First-principles data

formula & system & functional & remark & energy of the pre-reaction complex relative to the gas-phase molecule and the bare glass [eV] \\
\hline
BSG (Si$_{30}$B$_{8}$O$_{72}$, B:Si = 4:15) & reaction B-O + HF → B-F + H-O of one molecule with one B-O bond, one site chosen for a low-lying TS, bond length 1.37 Å, attacked B neighbors: 3 O, leaving O neighbors: 1 B + 1 Si, B–O–Si angle: 125° & rev-vdW-DF2 on r2SCAN+rVV10 geometries & not checked against measurements; the glass is a bond-switching model & -0.42 \\
amorphous SiO2 of ordinary density, built by bond switching & reaction Si-O + H2O → Si-OH + H-O of one molecule with one Si-O bond, at one 1.63 Å bond picked for a low transition state, with the attacked Si bonded to 4 O, and the leaving O to 2 Si at an angle of 130° to the bond & r2SCAN+rVV10 & not checked against measurements; the glass is a bond-switching model & -0.31 \\
amorphous Si2N2O & reaction Si-O + HF → Si-F + H-O of one molecule with one Si-O bond, at one 1.61 Å bond picked as typical, with the attacked Si bonded to 3 O and 1 N, and the leaving O to 2 Si at an angle of 122° to the bond & r2SCAN+rVV10 & not checked against measurements; a learned potential made the glass & -0.43 \\
a-SiOC (9 at.% C, H-free, Si$_{42}$C$_{10}$O$_{64}$ supercell) & reaction Si-O + HCl → Si-Cl + H-O of one molecule with one Si-O bond, a single typical 1.63 Å bond between the attacked Si (bound to 4 O) and the leaving O (bound to 2 Si, bond angle 134°) & r2SCAN on r2SCAN+rVV10 geometries & not checked against measurements; the glass is a bond-switching model & 1.26 \\
amorphous SiBCN with 8% H (modelled as Si28B24N54C8H10) & reaction B-C + H2O → B-OH + H-C of one molecule with one B-C bond, at one 1.59 Å bond picked for a low transition state, with the attacked B bonded to 2 N and 1 C, and the leaving C to 3 B and 1 Si at angles of 99°, 116° and 126° to the bond & rev-vdW-DF2 on r2SCAN+rVV10 geometries & not checked against measurements; the glass is a bond-switching model; this glass's gap and easiest reactions may be those of defects & -1.05 \\
non-crystalline SiC hydrogenated to 42 at.% H (cell formula Si$_{40}$C$_{44}$H$_{60}$) & reaction Si-C + NH3 → Si-NH2 + H-C of one molecule with one Si-C bond, for cleavage of one typical Si–C bond of length 1.9 Å, Si center bound to 4 C, departing C bound to 2 H and 2 Si, angles at C of 106°, 108° and 109° to the bond & r2SCAN on r2SCAN+rVV10 geometries & not checked against measurements; the glass is a bond-switching model & 0.23 \\
organosilicate glass (SiCOH) with CH2 as a quarter of its bridges (modelled as Si32C16O48H32) & reaction Si-O + NH3 → Si-NH2 + H-O of one molecule with one Si-O bond, at one 1.62 Å bond picked for a low transition state, with the attacked Si bonded to 4 O, and the leaving O to 2 Si at an angle of 162° to the bond & r2SCAN+rVV10 & not checked against measurements; the glass is a bond-switching model & -0.32 \\
non-crystalline SiCN hydrogenated to 39 at.% H (cell formula Si$_{36}$N$_{22}$C$_{28}$H$_{54}$) & reaction Si-C + H2S → Si-SH + H-C of one molecule with one Si-C bond, Si–C scission at a site chosen as representative, 1.85 Å bond, target Si bound to 1 H, 1 N and 2 C, leaving-group C to 1 H and 3 Si at 106°, 110° and 116° to the cleaved bond & r2SCAN+rVV10 & not checked against measurements; the glass is a bond-switching model & -0.22 \\
amorphous MgSiO3 & reaction Si-O + NH3 → Si-NH2 + H-O of one molecule with one Si-O bond, at one 1.63 Å bond picked as typical, with the attacked Si bonded to 4 O, and the leaving O to 2 Si at an angle of 125° to the bond & r2SCAN on r2SCAN+rVV10 geometries & not checked against measurements; a learned potential made the glass; other bonds change too; the search is unsure in glasses with a metal & -0.83 \\
carbon-doped oxide (SiCOH) with one CH3 for every three Si (amorphous Si$_{30}$C$_{10}$O$_{55}$H$_{30}$ model) & reaction Si-CH3 + HCl → Si-Cl + CH4 of one molecule with one Si-CH3 bond, scission of one 1.84 Å bond chosen for its low-energy product, with 3 O and 1 C around the attacked silicon and 3 H and 1 Si around the leaving carbon, whose other bonds lie 111°, 111° and 111° from it & PBE0-D3(BJ) on r2SCAN+rVV10 geometries & not checked against measurements; the glass is a bond-switching model & -0.42 \\
amorphous SiOCN with 11 at.% H (Si$_{40}$O$_{40}$N$_{18}$C$_{10}$H$_{14}$ model) & reaction Si-C + H2 → Si-H + H-C of one molecule with one Si-C bond, one representative 1.84 Å bond forming angles of 106°, 113° and 114° at C, with 1 O, 2 N and 1 C substituents on the attacked Si and 2 H and 2 Si on the leaving C & r2SCAN+rVV10 & not checked against measurements; the glass is a bond-switching model & -0.13 \\
amorphous SiO$_{2}$ with one OH group per six Si atoms (Si$_{36}$O$_{75}$H$_{6}$ model) & reaction Si-OH + H2 → Si-H + H2O of one molecule with one Si-OH bond, breaking one 1.6 Å bond picked to give a low-energy product, where the target Si has 4 bonds to O and the outgoing O has 1 to H and 1 to Si, meeting at 118° & r2SCAN on r2SCAN+rVV10 geometries & not checked against measurements; the glass is a bond-switching model & -0.04 \\
amorphous phase of Al$_{2}$O$_{3}$ & reaction Al-O + HCl → Al-Cl + H-O of one molecule with one Al-O bond, local geometry of one bond selected for a low transition state: length 1.77 Å, Al–O–Al angles involving it 91° and 138°, 4 O nearest neighbours at the attacked Al, 3 Al at the leaving O & PBE0-D3(BJ) on r2SCAN+rVV10 geometries & not checked against measurements; a learned potential made the glass; other bonds change too; the search is unsure in glasses with a metal & 0.37 \\
amorphous Ga2O3 & reaction Ga-O + H2O → Ga-OH + H-O of one molecule with one Ga-O bond, at one 1.84 Å bond picked as typical, with the attacked Ga bonded to 5 O, and the leaving O to 3 Ga at angles of 99° and 129° to the bond & rev-vdW-DF2 on r2SCAN+rVV10 geometries & not checked against measurements; a learned potential made the glass; other bonds change too; the search is unsure in glasses with a metal & -0.66 \\
amorphous phase of Hf$_{2}$Si$_{2}$O$_{5}$N$_{2}$ & reaction Hf-O + HF → Hf-F + H-O of one molecule with one Hf-O bond, at one 1.89 Å bond picked as typical, with the attacked Hf bonded to 3 O and 2 N, and the leaving O to 1 Si and 1 Hf at an angle of 157° to the bond & PBE0-D3(BJ) on r2SCAN+rVV10 geometries & not checked against measurements; a learned potential made the glass; the search is unsure in glasses with a metal & -0.48 \\
Si$_{27}$C$_{18}$O$_{45}$H$_{54}$ supercell representing low-k OSG (SiCOH) with 2 terminal methyls per 3 Si & reaction Si-CH3 + NH3 → Si-NH2 + CH4 of one molecule with one Si-CH3 bond, scission of a representative 1.84 Å bond, with 3 O and 1 C around the attacked silicon and 3 H and 1 Si around the leaving carbon, whose other bonds lie 109°, 110° and 113° from it & rev-vdW-DF2 on r2SCAN+rVV10 geometries & not checked against measurements; the glass is a bond-switching model & -0.20 \\
amorphous phase of Zn$_{2}$SiO$_{4}$ & reaction Si-O + H2O → Si-OH + H-O of one molecule with one Si-O bond, at one 1.62 Å bond of the attacked SiO4 unit, selected for low transition-state energy, the leaving O bound to 1 Si and 2 Zn at 95° and 142° from the bond & PBE0-D3(BJ) on r2SCAN+rVV10 geometries & not checked against measurements; a learned potential made the glass; other bonds change too; the search is unsure in glasses with a metal; includes a lasting rearrangement of the glass & -0.92 \\
borophosphosilicate glass with three B and two P to 14 Si (modelled as Si28B6P4O75) & reaction P-O + H2 → P-H + H-O of one molecule with one P-O bond, at one 1.56 Å bond picked as typical, with the attacked P bonded to 4 O, and the leaving O to 1 P and 1 Si at an angle of 147° to the bond & r2SCAN+rVV10 & not checked against measurements; the glass is a bond-switching model & -0.12 \\
amorphous ZrO2 & reaction Zr-O + H2O → Zr-OH + H-O of one molecule with one Zr-O bond, at one 1.99 Å bond picked for a low transition state, with the attacked Zr bonded to 6 O, and the leaving O to 2 Zr at an angle of 119° to the bond & rev-vdW-DF2 on r2SCAN+rVV10 geometries & not checked against measurements; a learned potential made the glass; other bonds change too; the search is unsure in glasses with a metal & -0.35 \\
hydrogenated amorphous silicon, with 10% H (modelled as H12Si108) & reaction Si-Si + H2 → Si-H + H-Si of one molecule with one Si-Si bond, at one 2.36 Å bond picked as typical, with the attacked Si bonded to 4 Si, and the leaving Si to 4 Si at angles of 88°, 102° and 111° to the bond & rev-vdW-DF2 on r2SCAN+rVV10 geometries & not checked against measurements; a learned potential made the glass; some cells of the glass have a lower form & 0.43 \\
amorphous phase of Si$_{4}$O$_{5}$N$_{2}$ & reaction Si-N + HF → Si-F + H-N of one molecule with one Si-N bond, one representative 1.73 Å bond, attacked Si coordinated by 2 O and 2 N, leaving N by 3 Si at 131° and 131° to that bond & r2SCAN+rVV10 & not checked against measurements; a learned potential made the glass & -0.54 \\
a-SiOₓ (x = 1.5, Si$_{44}$O$_{66}$ model) & reaction Si-Si + HF → Si-F + H-Si of one molecule with one Si-Si bond, single site chosen for a low-energy TS: bond length 2.42 Å, Si under attack bound to 2 O and 2 Si, departing Si bound to 2 O and 2 Si with angles of 101°, 105° and 125° to that bond & rev-vdW-DF2 on r2SCAN+rVV10 geometries & not checked against measurements; the glass is a bond-switching model & -0.34 \\
amorphous phase of Zr$_{2}$Al$_{2}$O$_{7}$ & reaction Al-O + H2O → Al-OH + H-O of one molecule with one Al-O bond, at one 1.81 Å bond of the attacked AlO5 unit, selected for low transition-state energy, the leaving O bound to 1 Al and 2 Zr at 101° and 125° from the bond & r2SCAN+rVV10 & not checked against measurements; a learned potential made the glass; other bonds change too; the search is unsure in glasses with a metal & -0.01 \\
amorphous phase of HfSiO$_{4}$ & reaction Si-O + H2O → Si-OH + H-O of one molecule with one Si-O bond, a single typical 1.62 Å bond between the attacked Si (bound to 4 O) and the leaving O (bound to 2 Si, bond angle 133°) & r2SCAN+rVV10 & not checked against measurements; a learned potential made the glass; the search is unsure in glasses with a metal & -0.46 \\